{"formula": "PbCdTe2", "sg": "R-3m", "xc": "LDA", "remark": "doubtful", "near-Fermi-level density of states (DOS, window half-width ≈ 0.4 eV) [states/eV per atom]": 0.172}
{"formula": "MgCdZnO3", "sg": "Cm", "xc": "LDA", "calculated width of the largest electronic gap close to EF [eV]": 0.721, "calculated energy gap between occupied and unoccupied states [eV]": 0.721}
{"formula": "Zr4CN", "sg": "Cmmm", "case": "(010) surface, 15.3 Å film", "xc": "PW91", "remark": "doubtful: it includes the strain energy of another functional's geometry", "surface energy γ [J/m²]": 1.85}
{"formula": "β-NaS", "sg": "P63/mmc", "case": "neutral Na vacancy (site 1 of 2), under +1% of biaxial strain in the (0001) plane, 32-atom cell", "xc": "PBEsol", "mean radial shift ⟨Δr⟩ of the defect's first neighbours (negative if inward) [angstrom]": 0.087, "maximum host-atom displacement [angstrom]": 0.155}
{"formula": "MgZrO3", "sg": "R-3", "xc": "LDA", "calculated bandgap energy [eV]": 4.52}
{"formula": "GaVS4", "sg": "Cmcm", "case": "(110) surface, 11.3 Å film", "xc": "PBEsol", "surface energy γ [J/m²]": 0.82}
{"formula": "Sb2Se2Te", "sg": "R3m", "case": "isolated sheet, 3 layers", "xc": "PBE", "remark": "doubtful", "electron affinity χ [eV]": 3.98}
{"formula": "ordered In0.4Ga0.6P", "sg": "Cm", "case": "substitutional arsenic impurity at the phosphorus site (next to 4 Ga), 1 in 15", "xc": "PBE", "cell parameter a [angstrom]": 6.972, "lattice parameter b [angstrom]": 20.20, "unit-cell parameter c [angstrom]": 4.022, "mean dopant–neighbour distance over the 4 closest atoms [angstrom]": 2.491, "volume change per atom [%]": 0.844}
{"formula": "HfTi2TaSi8", "sg": "Pm", "case": "V substituting for Ti (site 2 of 2), 1 in 4", "xc": "r2SCAN", "cell parameter a [angstrom]": 7.110, "lattice parameter b [angstrom]": 3.586, "unit-cell parameter c [angstrom]": 7.152, "mean dopant–neighbour distance over the 10 closest atoms [angstrom]": 2.659, "volume change per atom [%]": -0.922}
{"formula": "InAlAsSb", "sg": "Pmm2", "case": "neutral In-on-Sb antisite, 32-atom cell", "xc": "PBE", "mean radial shift ⟨Δr⟩ of the defect's first neighbours (negative if inward) [angstrom]": -0.016, "maximum host-atom displacement [angstrom]": 0.375}
{"formula": "Ag3Sn", "sg": "Pmmn", "case": "(100) surface, 4.8 Å film", "xc": "PW91", "near-Fermi-level density of states (DOS, window half-width ≈ 0.2 eV) [states/eV per atom]": 0.543}
{"formula": "ZrMoP2", "sg": "P-6m2", "xc": "PBEsol", "cell parameter a [angstrom]": 3.286, "unit-cell parameter c [angstrom]": 6.797, "crystallographic density Dx [g cm⁻³]": 6.510, "average nearest-neighbour interatomic distance [angstrom]": 2.499, "shortest interatomic distance d_min [angstrom]": 2.448}